{"compound": "MgZn5O6", "space_group": "Cm, No. 8", "system": "(001) biaxial strain, ε = -0.75%", "method": "DFT-PBEsol", "harmonic mean of the directional hole effective masses [m_0]": 0.625, "elastic strain energy [meV per atom]": 0.680, "mean in-plane stress σ∥ (positive = tensile) [GPa]": -1.285}
{"compound": "Al3GaAs4", "space_group": "P-43m, No. 215", "method": "DFT-r2SCAN", "harmonic mean of the directional hole effective masses [m_0]": 0.219}
{"compound": "zirconium titanate", "space_group": "Cmmm, No. 65", "system": "(001) biaxial strain, ε = -1%", "method": "DFT-PBEsol", "harmonic mean of the directional hole effective masses [m_0]": 1.864}
{"compound": "θ-Al2O3", "space_group": "C2/m", "system": "-4.5% biaxial strain in the (001) plane", "method": "DFT-r2SCAN", "remark": "doubtful", "harmonic mean of the directional hole effective masses [m_0]": 2.231}
{"compound": "lanthanum copper oxysulfide", "space_group": "P4/nmm, No. 129", "system": "(110) biaxial strain, ε = +1.5%", "method": "PBE+U", "harmonic mean of the directional hole effective masses [m_0]": 0.778, "elastic strain energy [meV per atom]": 4.861}
{"compound": "pyrochlore indium disilicate", "system": "under an applied pressure of 6 GPa", "method": "DFT-r2SCAN", "harmonic mean of the directional hole effective masses [m_0]": 1.599}
{"compound": "NaLiIn2Se4", "space_group": "C2221", "method": "BLYP", "harmonic mean of the directional hole effective masses [m_0]": 0.603}
{"compound": "Sr2TiSnO6", "space_group": "P4/mmm, No. 123", "system": "under an applied pressure of 8 GPa", "method": "DFT-PBEsol", "remark": "doubtful", "harmonic mean of the directional hole effective masses [m_0]": 1.051}